## non-crystalline SiO$_{2}$ carrying 4.1 OH per nm² of surface, surface O atom (bonded to Si, and to Si of the adsorbate; 0.4 Å below the adsorbate-free surface's top heavy atom) beside the adsorbed product of the step O-SiH(NMe2)2* → O-SiH(NMeCH2)* + HNMe2 (earlier: SiH(NMe2)3 binds at O-H and loses NMe2 as HNMe2), coverage 0.69 per nm²
PBEsol ΔSCF on r²SCAN+rVV10 geometries results
remark: its lab check passed, but had no case like this; one small patch, and a learned potential made the glass; the surface is metastable, as it has a lower form; the product may have lower forms
O 1s binding energy (referenced to the vacuum level of the adsorbate-free surface, calibrated to one measured line): 538.44 eV
ΔBE(O 1s) vs. the substrate peak: 0.28 eV

## adsorbed HN(CH$_{3}$)$_{2}$ on the Mo–Si-terminated t-MoSi$_{2}$(110) surface (t = tetragonal)
optB88-vdW//rev-vdW-DF2 results
remark: the same calculation in rev-vdW-DF2 missed its lab check
ΔE$_{ads}$ (negative for stable adsorption): -1.40 eV
reaction energy to form it from the gases CH$_{4}$, NH$_{3}$ and H$_{2}$: 0.48 eV

## clean Si(001)-2×1, calculated in a cell of four dimers, neutral Ge atom on Si's site, 1.18 nm² cell
r²SCAN+rVV10 results
mean length of the Ge atom's bonds to the host (in the sixth atomic layer): 2.39 Å
mean length of the Ge atom's bonds to the host (in the ninth atomic layer): 2.39 Å

## amorphous hydrogenated silicon carbonitride (a-SiCN:H) containing 39 at.% hydrogen (Si$_{36}$N$_{22}$C$_{28}$H$_{54}$ model), one CO2 molecule, at one cell's bottleneck, centred 2.18 Å from the nearest atom of the undisturbed glass, closest contact O to H 2.37 Å, at the transition state
r²SCAN+rVV10 results
remark: the glass is a bond-switching model; for the intact gas, which may also react with the glass; the top is approximate, as no saddle converged
7th largest harmonic wavenumber of the guest species with the host immobilized: 80 1/cm
8th largest harmonic wavenumber of the guest species with the host immobilized: 40 1/cm